First-principles data

* the aqueous cleavage of the P-F bond of [PH(O)2-F]⁻ by acid hydrolysis with H3O⁺, 3 further explicit waters, etchant at 1 mol/L, associative path: ωB97M-V/SMD//B3LYP-D4 (remark: this method missed its lab check; the change with temperature is unreliable; probably too high, as the hydronium must stay beside the bond) free energy of activation ΔG_act (80 °C, max. rise from reactants or any prior minimum) 99.3 kJ/mol, log10 of the per-bond transition state theory rate in s⁻¹ at 80 °C in 1 M etchant -1.8, free energy of activation ΔG_act (160 °C, max. rise from reactants or any prior minimum) 115.1 kJ/mol, log10 of the per-bond transition state theory rate in s⁻¹ at 160 °C in 1 M etchant -0.9
* aqueous oxidation of the Si-Si bond of Si(SiH3)(OH)2-SiH3 (a cluster model of silicon) by peracetic acid with HF, 3 additional explicit water molecules, 1 M preassociated etchant, stepwise oxidation: ωB97M-V/SMD//B3LYP-D4 (remark: this method missed its lab check; the change with temperature is unreliable) free energy of activation ΔG_act (80 °C, max. rise from reactants or any prior minimum) 91.2 kJ/mol, log₁₀(k_TST/s⁻¹) per bond (80 °C, [preassociated etchant] = 1 M) -0.6
* the aqueous cleavage of the Si-O bond of Si(OH)3-OAl(OH)3⁻ (a cluster model of a silicate of Al) by water, 3 further explicit waters, in pure water, associative path: ωB97M-V/SMD//B3LYP-D4 (remark: this method missed its lab check; the change with temperature is unreliable; the metal has fewer neighbors than in many solids, so may react far more easily than its film; the metal may hold too few waters; forms with a further bridge, which can be much lower, were left out) free energy of activation ΔG_act (80 °C, max. rise from reactants or any prior minimum) 121.1 kJ/mol, log10 of the reaction rate per bond in 1/s from the Eyring equation for pure water at 80 °C -5.0, free energy of activation ΔG_act (160 °C, max. rise from reactants or any prior minimum) 138.0 kJ/mol, log10 of the reaction rate per bond in 1/s from the Eyring equation for pure water at 160 °C -3.7
* breaking of the Si-O bond in a cluster model of SiO₂, Si(OH)F₂-OSiH₃, on reaction with F⁻ in the aqueous phase, 2 additional explicit water molecules, 1 M etchant, associative mechanism: ωB97M-V/SMD//B3LYP-D4 (remark: this method missed its lab check; the change with temperature is unreliable) free energy of activation ΔG_act (80 °C, max. rise from reactants or any prior minimum) 76.6 kJ/mol, log10 of the per-bond transition state theory rate in s⁻¹ at 80 °C in 1 M etchant 1.5